Computed values

When the gas-phase protolysis Si(CH3)3(N(CH3)2) + CH3CH2OH → Si(CH3)3(OCH2CH3) + HN(CH3)2 is calculated with transition-state theory with Eckart tunneling on ωB97M-V//ωB97X-D3(BJ) (remark: this method missed its lab check on rates), the log10 of the high-pressure-limit rate constant (cm³ molecule⁻¹ s⁻¹) at 100 °C is -26.5, the log10 of the high-pressure-limit rate constant (cm³ molecule⁻¹ s⁻¹) at 200 °C is -24.3, the log10 of the high-pressure-limit rate constant (cm³ molecule⁻¹ s⁻¹) at 300 °C is -22.8 and the log10 of the high-pressure-limit rate constant (cm³ molecule⁻¹ s⁻¹) at 400 °C is -21.7.

We ran transition-state theory with Eckart tunneling on PBE0-D3(BJ)//ωB97X-D3(BJ) on SiH2Cl2 + CH3CH2OH → SiH2ClOCH2CH3 + HCl (gas-phase protonolysis) (remark: the same calculation in ωB97M-V missed its lab check on rates; part of the path wasn't followed, so the barrier may be higher) and found that its log10 of the high-pressure-limit rate constant (cm³ molecule⁻¹ s⁻¹) at 100 °C is -18.9, its log10 of the high-pressure-limit rate constant (cm³ molecule⁻¹ s⁻¹) at 200 °C is -18.1, its log10 of the high-pressure-limit rate constant (cm³ molecule⁻¹ s⁻¹) at 300 °C is -17.5 and its log10 of the high-pressure-limit rate constant (cm³ molecule⁻¹ s⁻¹) at 400 °C is -17.1.

We ran transition-state theory with Eckart tunneling on CCSD(T)//ωB97X-D3(BJ) on the bimolecular oxidative-addition reaction between RhH(CO)3(g) and SiHCl3(g) producing RhH2(SiCl3)(CO)3(g) (remark: the same calculation in ωB97M-V missed its lab check on rates; overstated, as the saddle lies below the reactants; may be far slower at low pressure; its basis overbinds saddles with such heavy atoms, so the barrier is probably too low) and found that its log10 of the high-pressure-limit rate constant (cm³ molecule⁻¹ s⁻¹) at 100 °C is -13.6, its log10 of the high-pressure-limit rate constant (cm³ molecule⁻¹ s⁻¹) at 200 °C is -14.0, its log10 of the high-pressure-limit rate constant (cm³ molecule⁻¹ s⁻¹) at 300 °C is -14.3 and its log10 of the high-pressure-limit rate constant (cm³ molecule⁻¹ s⁻¹) at 400 °C is -14.4.

When the gas-phase reaction Ru(EtCp)(dmpd) + Si(NH2)4 → Ru(dmpd)(NH2) + Si(NH2)3(cyclo[C(CH2CH3)CHCHCHCH]) (second reactant: a molecular model of an amino group; surface modeled: silicon nitride; dmpd: 2,4-dimethylpentadienyl) is calculated with transition-state theory with Eckart tunneling on PW6B95-D3(BJ)//ωB97X-D3(BJ) (remark: not checked against measurements; another of the model's groups binds in the highest saddle, which may lie too low; a lower saddle may exist), the log10 of the high-pressure-limit rate constant (cm³ molecule⁻¹ s⁻¹) at 100 °C is -50.0, the log10 of the high-pressure-limit rate constant (cm³ molecule⁻¹ s⁻¹) at 200 °C is -42.4, the log10 of the high-pressure-limit rate constant (cm³ molecule⁻¹ s⁻¹) at 300 °C is -37.9 and the log10 of the high-pressure-limit rate constant (cm³ molecule⁻¹ s⁻¹) at 400 °C is -34.7.

When the gas-phase formation of SiH2ClI and SiI(CH3)3 from SiH2I2 and SiCl(CH3)3 via ligand exchange is calculated with transition-state theory with Eckart tunneling on r2SCAN-D4//ωB97X-D3(BJ) (remark: not checked against measurements), the log10 of the high-pressure-limit rate constant (cm³ molecule⁻¹ s⁻¹) at 100 °C is -38.1, the log10 of the high-pressure-limit rate constant (cm³ molecule⁻¹ s⁻¹) at 200 °C is -33.2, the log10 of the high-pressure-limit rate constant (cm³ molecule⁻¹ s⁻¹) at 300 °C is -30.0 and the log10 of the high-pressure-limit rate constant (cm³ molecule⁻¹ s⁻¹) at 400 °C is -27.8.

We ran transition-state theory with Eckart tunneling on PBE0-D3(BJ)//ωB97X-D3(BJ) on the gas-phase oxidative addition Ir(MeC(NMe)2)(CO)2 + CH3CH2I → Ir(MeC(NMe)2)(C2H5)I(CO)2 (Me-amd: N,N'-dimethylacetamidinate) (remark: the same calculation in ωB97M-V missed its lab check on rates; may be far slower at low pressure; backside and radical paths weren't searched) and found that its log10 of the high-pressure-limit rate constant (cm³ molecule⁻¹ s⁻¹) at 100 °C is -36.9, its log10 of the high-pressure-limit rate constant (cm³ molecule⁻¹ s⁻¹) at 200 °C is -32.4, its log10 of the high-pressure-limit rate constant (cm³ molecule⁻¹ s⁻¹) at 300 °C is -29.4 and its log10 of the high-pressure-limit rate constant (cm³ molecule⁻¹ s⁻¹) at 400 °C is -27.3.

When the gas-phase abstraction Cu(dmap)2 + OH → Cu(CH3N(CH3)CH2C(CH3)O)(dmap) + H2O (dmap: 1-dimethylamino-2-propoxide) is calculated with transition-state theory with Eckart tunneling on ωB97M-V//ωB97X-D3(BJ) (remark: not checked against measurements; spin-contaminated; overstated, as the saddle lies below the reactants), the log10 of the high-pressure-limit rate constant (cm³ molecule⁻¹ s⁻¹) at 100 °C is -9.7, the log10 of the high-pressure-limit rate constant (cm³ molecule⁻¹ s⁻¹) at 200 °C is -10.4, the log10 of the high-pressure-limit rate constant (cm³ molecule⁻¹ s⁻¹) at 300 °C is -10.9 and the log10 of the high-pressure-limit rate constant (cm³ molecule⁻¹ s⁻¹) at 400 °C is -11.3.

We ran transition-state theory with Eckart tunneling on PW6B95-D3(BJ)//ωB97X-D3(BJ) on SnClI3 + HI → SnI4 + HCl (gas-phase protonolysis) (remark: the same calculation in ωB97M-V missed its lab check on rates) and found that its log10 of the high-pressure-limit rate constant (cm³ molecule⁻¹ s⁻¹) at 100 °C is -23.8, its log10 of the high-pressure-limit rate constant (cm³ molecule⁻¹ s⁻¹) at 200 °C is -21.6, its log10 of the high-pressure-limit rate constant (cm³ molecule⁻¹ s⁻¹) at 300 °C is -20.2 and its log10 of the high-pressure-limit rate constant (cm³ molecule⁻¹ s⁻¹) at 400 °C is -19.1.